Simulation summary

| Compound | Space group | Case | Functional | Remark | Result |
|---|---|---|---|---|---|
| Si-I | - | (Sn_Si + F_i) complex, net spin 1 μB at charge 0 and 0 μB at charge -1, in a metastable form at charge 0 | DD-r2SCAN | one charge is never the lowest (negative U); such values missed their lab check | vertical emission energy for radiative electron capture at charge state 0 0.69 eV; vertical photoionization energy for electron emission from charge state -1 1.01 eV; photon energy of vertical emission on hole capture at charge -1, if radiative 0.14 eV; vertical photoionization energy for hole emission from charge state 0 0.46 eV |
| Ni2Al3 | P-3m1 | Pd migration by the vacancy mechanism, on Ni's site, paired with a vacancy of Ni, rich limits set by the pure elements or spontaneous vacancies, ignoring other compounds | optB86b-vdW on r2SCAN geometries | the same calculation in r2SCAN missed its lab check; the whole cell distorts, so it may depend on the cell's size; diffusion in real samples may be far faster | activation energy of diffusion with equilibrium vacancies, Ni-rich 4.33 eV; activation energy of diffusion with equilibrium vacancies, Al-rich 2.78 eV |
| a-HfO2 (6.7 F/nm²) | - | N atom (bonded to H and 2 Si, and to Hf of the surface) of intact adsorbed SiMe3(NHSiMe3), coverage 0.84 per nm² | HSE06 ΔSCF on r2SCAN+rVV10 geometries | its lab check passed, but had no case like this; one small patch, and a learned potential made the glass; the surface is metastable, as it has a lower form | N 1s BE (vs. E_vac of the adsorbate-free surface, one-point calibration to experiment) 404.11 eV |
| BeTe | F-43m | in shear on (111) along [1-10], other stresses relaxed | r2SCAN meta-GGA | - | strain energy at 38.5% shear strain 288.8 meV/atom; strain energy at 40.2% shear strain 307.8 meV/atom |